Calculated properties

AlAs:Se (F-43m, [Se] = 1.4×10²¹ cm⁻³, 6.25% of the As sublattice) (periodic array of neutral dopants, at the undoped r2SCAN lattice, no spin-orbit coupling) was studied in HSE06 on r2SCAN geometries (remark: this method missed its lab check), where its EF − EV equals 2.590 eV, its electron optical effective mass equals 0.416 m0 and its bare plasma frequency ωp equals 2.13 eV.

cerium-doped R3m InGaZnO₄ with a dopant concentration of 1.4×10²¹ cm⁻³ (11.1% of the zinc sites) (crystal with Ga and Zn in separate layers, periodic array of neutral dopants, at the undoped r2SCAN lattice, no spin-orbit coupling) was studied in LAK on r2SCAN geometries (remark: the same calculation in HSE06 missed its lab check; the Fermi level is uncertain), where its EF − EV equals 3.477 eV and its optical band gap widening equals 1.509 eV.

In2O3 (Ia-3) with Pb on 1.56% of the In sites (4.8×10²⁰ cm⁻³) (periodic array of neutral dopants, site beside 6 O, at the undoped r2SCAN lattice, site symmetry 2, no spin-orbit coupling) was studied in LAK on r2SCAN geometries (remark: the same calculation in HSE06 missed its lab check; another form is close in energy, and other methods may prefer it; the Fermi level is uncertain), where its EF − EV equals 2.445 eV and its optical band gap widening equals 0.536 eV.

antimony-doped cubic SrTiO₃ (space group Pm-3m), 6.25% Ti-site substitution, 1.0×10²¹ cm⁻³ (periodic array of neutral dopants, at the undoped r2SCAN lattice, no spin-orbit coupling) was studied in HSE06 on r2SCAN geometries (remark: this method missed its lab check; forms that distort the whole host were lower), where its EF − EV equals 3.649 eV, its electron optical effective mass equals 0.709 m0 and its bare plasma frequency ωp equals 1.43 eV.

Within HSE06 on r2SCAN geometries, BAs:Si (F-43m, [Si] = 1.1×10²¹ cm⁻³, 3.12% of the B sublattice) (periodic array of neutral dopants, at the undoped r2SCAN lattice, no spin-orbit coupling) (remark: this method missed its lab check) is found to have an EF − EV of 2.027 eV, an electron optical effective mass of 0.371 m0 and a bare plasma frequency ωp of 2.06 eV.

Pmc21 MgZnO₂ doped with 1.3×10^21 cm^-3 Si on Zn sites (6.25% substitution) (ordered alloy, periodic array of neutral dopants, at the undoped r2SCAN lattice, no spin-orbit coupling) was studied in LAK on r2SCAN geometries (remark: the same calculation in HSE06 missed its lab check), where its EF − EV equals 4.272 eV, its optical band gap widening equals 1.445 eV, its electron optical effective mass equals 0.606 m0 and its bare plasma frequency ωp equals 2.45 eV.

Within TASK on r2SCAN geometries, tantalum-doped R3m InGaZnO₄ with a dopant concentration of 1.4×10²¹ cm⁻³ (11.1% of the zinc sites) (crystal with Ga and Zn in separate layers, periodic array of neutral dopants, at the undoped r2SCAN lattice, site symmetry m, no spin-orbit coupling) (remark: the same calculation in HSE06 missed its lab check; another form is close in energy, and other methods may prefer it) is found to have an EF − EV of 4.477 eV, an optical band gap widening of 1.809 eV, an electron optical effective mass of 0.640 m0 and a bare plasma frequency ωp of 2.42 eV.

the F-43m AlAs host with tellurium incorporated at 1.56% of the arsenic lattice positions (3.4×10²⁰ cm⁻³) (periodic array of neutral dopants, at the undoped r2SCAN lattice, no spin-orbit coupling) was studied in TASK on r2SCAN geometries (remark: the same calculation in HSE06 missed its lab check), where its EF − EV equals 2.643 eV, its electron optical effective mass equals 0.358 m0 and its bare plasma frequency ωp equals 1.15 eV.

diamond (Fd-3m) with As on 3.12% of the C sites (5.5×10²¹ cm⁻³) (periodic array of neutral dopants, at the undoped r2SCAN lattice, no spin-orbit coupling) was studied in HSE06 on r2SCAN geometries (remark: this method missed its lab check; the Fermi level is uncertain), where its EF − EV equals 5.436 eV.

Within TASK on r2SCAN geometries, wurtzite CdS (P63mc) with Br on 2.78% of the S sites (5.5×10²⁰ cm⁻³) (periodic array of neutral dopants, at the undoped r2SCAN+rVV10 lattice, no spin-orbit coupling) (remark: the same calculation in HSE06 missed its lab check) is found to have an EF − EV of 3.549 eV, an optical band gap widening of 0.910 eV, an electron optical effective mass of 0.398 m0 and a bare plasma frequency ωp of 1.39 eV.

Within TASK on r2SCAN geometries, InGaZnO4 (R3m) with Lu on 11.1% of the Zn sites (1.4×10²¹ cm⁻³) (crystal with Ga and Zn in separate layers, periodic array of neutral dopants, at the undoped r2SCAN lattice, no spin-orbit coupling) (remark: the same calculation in HSE06 missed its lab check) is found to have an EF − EV of 4.051 eV, an optical band gap widening of 1.396 eV, an electron optical effective mass of 0.476 m0 and a bare plasma frequency ωp of 1.99 eV.

tungsten-doped cubic SrTiO₃ (space group Pm-3m), 3.7% Ti-site substitution, 6.2×10²⁰ cm⁻³ (periodic array of neutral dopants, at the undoped r2SCAN lattice, no spin-orbit coupling) was studied in DFT (r2SCAN) (remark: the same calculation in HSE06 missed its lab check), where its EF − EV equals 2.501 eV, its electron optical effective mass equals 0.723 m0 and its bare plasma frequency ωp equals 1.54 eV.